First-principles data

r2SCAN+rVV10 predicts that C10H14B2Cl4N2O4Pt in P-1 has a N-site Vzz of 1.64 ×10²¹ V/m², a N quadrupolar asymmetry parameter ηQ of 0.26, an absolute value of eQV_zz/h at the nitrogen nucleus of 0.811 MHz, a highest zero-field quadrupole resonance frequency of the N nuclei of 0.660 MHz, a B-site Vzz of 2.94 ×10²¹ V/m² and a B quadrupolar asymmetry parameter ηQ of 0.29.

r²SCAN predicts that Ti3Cr2Ga6 in Pmmn has a Cr-site Vzz of 3.18 ×10²¹ V/m², a Cr quadrupolar asymmetry parameter ηQ of 0.10, an absolute value of eQV_zz/h at the chromium nucleus of 11.5 MHz and a highest zero-field quadrupole resonance frequency of the Cr nuclei of 5.77 MHz.

r2SCAN+rVV10 predicts that Rb3Tl3PbCl8 in R-3m has a Rb-site Vzz of -2.13 ×10²¹ V/m², a Rb quadrupolar asymmetry parameter ηQ of 0.81, an absolute value of eQV_zz/h at the rubidium nucleus of 6.86 MHz, a highest zero-field quadrupole resonance frequency of the Rb nuclei of 3.79 MHz, a Tl-site Vzz of 4.06 ×10²¹ V/m² and a Tl quadrupolar asymmetry parameter ηQ of 0.39.

r2SCAN+rVV10 predicts that Sr3ScBi3 in C2/m has a Sc-site Vzz of 2.46 ×10²¹ V/m², a Sc quadrupolar asymmetry parameter ηQ of 0.11, an absolute value of eQV_zz/h at the scandium nucleus of 13.1 MHz and a highest zero-field quadrupole resonance frequency of the Sc nuclei of 2.80 MHz.